DFT results

IrTbSi3 (I4mm), conduction-band electrons | r2SCAN + SOC (remark: The undoped crystal's own electrons and holes change the coefficient by 10 μV/K or more up to 10²¹ per cm³ at 300 K, up to 10²¹ at 600 K and up to 10²¹ at 900 K, and the second set's often at heavier doping and lower temperature too. Those values, of which some even have their sign reversed, hang on the overlap, and on giving electrons and holes the same relaxation time. In the DFT code and without spin-orbit coupling, HSE06 gives these bands no gap) | 900 K Seebeck coefficient when doped to 1e+18 carriers per cubic centimeter: 5 μV/K | 900 K Seebeck coefficient when doped to 1e+19 carriers per cubic centimeter: 5 μV/K | 900 K Seebeck coefficient when doped to 1e+20 carriers per cubic centimeter: 5 μV/K | 900 K Seebeck coefficient when doped to 1e+21 carriers per cubic centimeter: 3 μV/K
CuCaSF (P4/nmm), conduction-band electrons | r2SCAN + SOC | 900 K Seebeck coefficient when doped to 1e+18 carriers per cubic centimeter: -522 μV/K | 900 K Seebeck coefficient when doped to 1e+19 carriers per cubic centimeter: -326 μV/K | 900 K Seebeck coefficient when doped to 1e+20 carriers per cubic centimeter: -148 μV/K
baddeleyite-type NbON (P21/c), conduction-band electrons | HSE06 + SOC | 900 K Seebeck coefficient when doped to 1e+18 carriers per cubic centimeter: -776 μV/K | 900 K Seebeck coefficient when doped to 1e+19 carriers per cubic centimeter: -578 μV/K | 900 K Seebeck coefficient when doped to 1e+20 carriers per cubic centimeter: -383 μV/K | 900 K Seebeck coefficient when doped to 1e+21 carriers per cubic centimeter: -206 μV/K
Mg3Ba2H10 (C2/m), p-type carriers | r2SCAN + SOC | 900 K Seebeck coefficient when doped to 1e+18 carriers per cubic centimeter: 759 μV/K | 900 K Seebeck coefficient when doped to 1e+19 carriers per cubic centimeter: 561 μV/K | 900 K Seebeck coefficient when doped to 1e+20 carriers per cubic centimeter: 362 μV/K | 900 K Seebeck coefficient when doped to 1e+21 carriers per cubic centimeter: 162 μV/K
perovskite KMgF3 (Pm-3m), holes | HSE06 + SOC | 900 K Seebeck coefficient when doped to 1e+18 carriers per cubic centimeter: 906 μV/K | 900 K Seebeck coefficient when doped to 1e+19 carriers per cubic centimeter: 708 μV/K | 900 K Seebeck coefficient when doped to 1e+20 carriers per cubic centimeter: 510 μV/K | 900 K Seebeck coefficient when doped to 1e+21 carriers per cubic centimeter: 312 μV/K
zinc-blende BeS (F-43m), conduction-band electrons | r2SCAN + SOC | 900 K Seebeck coefficient when doped to 1e+20 carriers per cubic centimeter: -226 μV/K | 900 K Seebeck coefficient when doped to 1e+21 carriers per cubic centimeter: -78 μV/K
TiCs3F7 (P4/mbm), p-type carriers | r2SCAN + SOC | 900 K Seebeck coefficient when doped to 1e+18 carriers per cubic centimeter: 858 μV/K | 900 K Seebeck coefficient when doped to 1e+19 carriers per cubic centimeter: 659 μV/K | 900 K Seebeck coefficient when doped to 1e+20 carriers per cubic centimeter: 461 μV/K | 900 K Seebeck coefficient when doped to 1e+21 carriers per cubic centimeter: 260 μV/K
HgP2 (R3m), conduction-band electrons | HSE06 + SOC | 900 K Seebeck coefficient when doped to 1e+18 carriers per cubic centimeter: -258 μV/K | 900 K Seebeck coefficient when doped to 1e+19 carriers per cubic centimeter: -374 μV/K | 900 K Seebeck coefficient when doped to 1e+21 carriers per cubic centimeter: -91 μV/K
Ba2Hf3O8 (C2/m), electrons | HSE06 + SOC | 900 K Seebeck coefficient when doped to 1e+18 carriers per cubic centimeter: -688 μV/K | 900 K Seebeck coefficient when doped to 1e+19 carriers per cubic centimeter: -491 μV/K | 900 K Seebeck coefficient when doped to 1e+20 carriers per cubic centimeter: -300 μV/K | 900 K Seebeck coefficient when doped to 1e+21 carriers per cubic centimeter: -140 μV/K
Bi4Au3La3 (I-43d), conduction-band electrons | HSE06 + SOC | 900 K Seebeck coefficient when doped to 1e+18 carriers per cubic centimeter: -236 μV/K | 900 K Seebeck coefficient when doped to 1e+19 carriers per cubic centimeter: -290 μV/K | 900 K Seebeck coefficient when doped to 1e+20 carriers per cubic centimeter: -245 μV/K | 900 K Seebeck coefficient when doped to 1e+21 carriers per cubic centimeter: -84 μV/K
BaBiO5N (Cm), conduction-band electrons | HSE06 + SOC | 900 K Seebeck coefficient when doped to 1e+18 carriers per cubic centimeter: -736 μV/K | 900 K Seebeck coefficient when doped to 1e+19 carriers per cubic centimeter: -537 μV/K | 900 K Seebeck coefficient when doped to 1e+20 carriers per cubic centimeter: -339 μV/K | 900 K Seebeck coefficient when doped to 1e+21 carriers per cubic centimeter: -140 μV/K
SrCaB5O9Cl·H2O (P1), conduction-band electrons | HSE06 + SOC | 900 K Seebeck coefficient when doped to 1e+18 carriers per cubic centimeter: -557 μV/K | 900 K Seebeck coefficient when doped to 1e+19 carriers per cubic centimeter: -360 μV/K | 900 K Seebeck coefficient when doped to 1e+20 carriers per cubic centimeter: -175 μV/K
ZnSeO4 (Cmcm), p-type carriers | HSE06 + SOC | 900 K Seebeck coefficient when doped to 1e+18 carriers per cubic centimeter: 789 μV/K | 900 K Seebeck coefficient when doped to 1e+19 carriers per cubic centimeter: 590 μV/K | 900 K Seebeck coefficient when doped to 1e+20 carriers per cubic centimeter: 393 μV/K | 900 K Seebeck coefficient when doped to 1e+21 carriers per cubic centimeter: 206 μV/K
AlB2-type ZrB2 (P6/mmm), holes | r2SCAN + SOC (remark: The undoped crystal's own electrons and holes change the coefficient by 10 μV/K or more up to 10²¹ per cm³ at 300 K, up to 10²¹ at 600 K and up to 10²¹ at 900 K, and the second set's often at heavier doping and lower temperature too. Those values, of which some even have their sign reversed, hang on the overlap, and on giving electrons and holes the same relaxation time. r2SCAN can close a real gap. HSE06 gives these bands no gap) | 900 K Seebeck coefficient when doped to 1e+18 carriers per cubic centimeter: -33 μV/K | 900 K Seebeck coefficient when doped to 1e+19 carriers per cubic centimeter: -33 μV/K | 900 K Seebeck coefficient when doped to 1e+20 carriers per cubic centimeter: -33 μV/K | 900 K Seebeck coefficient when doped to 1e+21 carriers per cubic centimeter: -33 μV/K
Be2Ge2AsP3 (C2), conduction-band electrons | HSE06 + SOC | 900 K Seebeck coefficient when doped to 1e+18 carriers per cubic centimeter: -621 μV/K | 900 K Seebeck coefficient when doped to 1e+19 carriers per cubic centimeter: -424 μV/K | 900 K Seebeck coefficient when doped to 1e+20 carriers per cubic centimeter: -240 μV/K | 900 K Seebeck coefficient when doped to 1e+21 carriers per cubic centimeter: -110 μV/K
LaBiO3 (R3c), electrons | r2SCAN + SOC | 900 K Seebeck coefficient when doped to 1e+18 carriers per cubic centimeter: -772 μV/K | 900 K Seebeck coefficient when doped to 1e+19 carriers per cubic centimeter: -573 μV/K | 900 K Seebeck coefficient when doped to 1e+20 carriers per cubic centimeter: -375 μV/K | 900 K Seebeck coefficient when doped to 1e+21 carriers per cubic centimeter: -176 μV/K